Computed values

Compound  Symmetry  System  Method  Remark  Surface energy σ [J m-2]  experiment
alpha-cristobalite O2Si  P4_12_12, no. 92  (100) face, film thickness 10.2 Å  GGA-PBE  -  1.89  O2Si (amorphous): mean surface energy 0.26 J/m² (siloxane (Si-O-Si) surface)
NiPdV  Imm2, no. 44  (110) face, film thickness 10.8 Å  GGA-PBEsol  doubtful: it includes the strain energy of another functional's geometry  2.44  -
Ag2GaInSe4  I-4, no. 82  (100) face, film thickness 12.0 Å  r²SCAN  -  0.61  -
ordered MgSe0.4Te0.6  C2/m, no. 12  (100) face, film thickness 4.6 Å  PBEsol+D3  doubtful: it includes the strain energy of another functional's geometry  0.57  -
rhombohedral Al4C3  -  (11-20) face, film thickness 6.7 Å  PET-OMAD-S (machine-learned potential)  -  1.94  -
Heusler FeRu2Sn  -  (110) face, film thickness 8.7 Å  GGA-PBEsol  -  2.06  -
Ge4NbTi  F222, no. 22  (110) face, film thickness 8.7 Å  GGA-PBE  -  1.70  -
ordered Na0.5Li0.5S  C2/m, no. 12  (010) face, film thickness 9.2 Å  GGA-PBEsol  -  0.44  -
AlGaLi2O4  C2/m, no. 12  (010) face, film thickness 7.2 Å  LDA  doubtful: it includes the strain energy of another functional's geometry  2.23  -
NbO4V  Imm2, no. 44  (100) face, film thickness 8.0 Å  GGA-PBEsol  doubtful: it includes the strain energy of another functional's geometry  0.60  -
ordered In0.8Ga0.2P  R3m, no. 160  (11-20) face, film thickness 8.3 Å  r²SCAN  doubtful: it includes the strain energy of another functional's geometry  0.69  -
AgAl5  C2/m  (100) surface, 14.0 Å film  EAM (force field)  -  0.98  -
FeNaO2  R-3m, no. 166  (11-20) face, film thickness 4.3 Å  LDA  -  1.39  -
CoAl3  R-3m  (11-20) surface, 8.4 Å film  r²SCAN  doubtful: it includes the strain energy of another functional's geometry  1.48  -
AsBaFe2P  I4mm, no. 107  (100) face, film thickness 7.7 Å  r²SCAN  doubtful: it includes the strain energy of another functional's geometry  1.50  -
CdTe  -  (110) face, film thickness 13.8 Å  r²SCAN  doubtful: it includes the strain energy of another functional's geometry  0.26  -
TiAl  Pmmm  (110) surface, 7.1 Å film  LDA  doubtful: it includes the strain energy of another functional's geometry  1.65  -
GaS2SeTi2  C2, no. 5  (100) face, film thickness 7.1 Å  GGA-PBE  doubtful: it includes the strain energy of another functional's geometry  0.38  -
Ga2Ge2ScZr  Amm2, no. 38  (010) face, film thickness 9.7 Å  LDA  doubtful: it includes the strain energy of another functional's geometry  1.54  -
BaCO3  R3m  (11-20) surface, 10.8 Å film  GGA-PBE  -  0.44  -
ordered InP0.5As0.5  R3m, no. 160  (11-20) face, film thickness 4.3 Å  PET-OMat-S+D3(BJ) (machine-learned potential)  -  0.61  -
As3Ga3InSb  Cm, no. 8  (010) face, film thickness 6.2 Å  PET-OMAD-S (machine-learned potential)  -  0.55  -
LaYO3  P3m1  (11-20) surface, 7.6 Å film  GGA-PBE  -  0.99  -
CuInNa2P2  P-4m2, no. 115  (001) face, film thickness 14.2 Å  GGA-PBE  -  0.24  -